Calculated properties

Calculations on CH3 adsorbed on silicon-terminated RhSi(011) with the MnP structure (lattice axes b < a < c) and a precoverage of 8.8 Cl per nm² (slab cell with a surface area of 1.58 nm²) with rev-vdW-DF2 yield a closest C(ads)–Si(surf) contact of 1.88 angstrom and an internal C-H bond length of the adsorbate of 1.10 angstrom. With rev-vdW-DF2, we obtain for CHCH2NH2/CoSi2(110) with mixed Co/Si termination a closest C(ads)–Si(surf) contact of 1.92 angstrom, a closest N(ads)–Co(surf) contact of 2.08 angstrom, an internal C-H bond length of the adsorbate of 1.10 angstrom, a C-C bond length of the adsorbed species of 1.52 angstrom, an internal C-N bond length of the adsorbate of 1.51 angstrom and an internal N-H bond length of the adsorbate of 1.03 angstrom. Calculations on CH3 adsorbed on Ni-terminated δ-Ni2Si(100) (axes b < a < c) precovered with 2.9 PF3 per nm² (1.05 nm² cell) with rev-vdW-DF2 yield a closest C(ads)–Si(surf) contact of 1.97 angstrom, a closest C(ads)–Ni(surf) contact of 2.19 angstrom, a closest H(ads)–Ni(surf) contact of 1.80 angstrom and a longest C–H bond in the adsorbed species of 1.15 angstrom. Calculations on CH2 adsorbed on Si-terminated NiSi2(111) precovered with 5.2 CH3 per nm² (1.15 nm² cell) with rev-vdW-DF2 yield a closest C(ads)–Si(surf) contact of 1.83 angstrom, a closest C(ads)–Ni(surf) contact of 2.10 angstrom and a longest C–H bond in the adsorbed species of 1.10 angstrom. Calculations on CH3 at Si-terminated WSi2(112) (tetragonal polymorph) precovered by 9.6 CO per nm² (slab cell with a surface area of 1.24 nm²) with rev-vdW-DF2 (remark: the surface itself rearranges; the layer rearranges into a lower form than its reference; the layer has a lower arrangement that the search missed; the search may have missed a lower arrangement of the layer; may include a further rebuilding of the surface; the layer is metastable) yield a closest C(ads)–Si(surf) contact of 1.89 angstrom and an internal C-H bond length of the adsorbate of 1.10 angstrom.